{"formula": "MgTiV(PO4)3", "sg": "R3c", "xc": "r2SCAN+U", "density [g/cm³]": 3.13, "energy above competing phases [meV/atom]": 9}
{"formula": "tetragonal SnMnZnO4", "sg": "P4122, No. 91", "xc": "DFT-r2SCAN", "formation energy [eV per atom]": -1.80}
{"formula": "tetragonal Ni8Fe", "sg": "I4/mmm, No. 139", "case": "(1 1 0)-oriented surface", "xc": "DFT-r2SCAN", "surface energy [J/m²]": 2.59}
{"formula": "orthorhombic SnCaBa", "sg": "Pnma, No. 62", "xc": "r2SCAN+rVV10", "lattice thermal conductivity in its best direction at 300 K by the Boltzmann equation in r2SCAN [W/(m K)]": 1.98}
{"formula": "monoclinic Zr5N6", "sg": "C2/m, No. 12", "xc": "phonons alone in r2SCAN, at 300 K", "mean free path of electrons at 300 K in r2SCAN, with any correction for spin-orbit coupling [nm]": 3.9, "phonon-limited resistivity at 300 K [μΩ cm]": 42.56}
{"formula": "BaAu2SiSe4", "sg": "I222", "xc": "DFT-HSE06", "calculated band gap [eV]": 1.65}
{"formula": "CaF2-type cobalt disilicide", "xc": "DFT-PBEsol", "density [g/cm³]": 5.10, "energy above competing phases [meV/atom]": -93, "states at Fermi level [per eV per atom]": 0.33, "measured": "density 4.92 g/cm³ (CaF2 type)"}
{"formula": "Y2MnFeO6", "sg": "P21/c", "xc": "DFT-r2SCAN", "remark": "the magnetic order is undecided", "largest atomic moment [μB]": 3.76, "magnetisation [T]": 0.10, "lead of parallel spins over the best other order [meV per magnetic atom]": -134}